First-principles data

| Crystal | Space group | Theory | Fundamental gap from vertex-corrected quasiparticle self-consistent GW [eV] | Minimum direct band gap from QSGW with vertex corrections [eV] |
|---|---|---|---|---|
| orthorhombic GeSeS | Pmm2 | QSGW with the vertex | 1.53 | 1.53 |
| PbSn3O8 | Immm | QSGW with the vertex | 3.14 | 3.23 |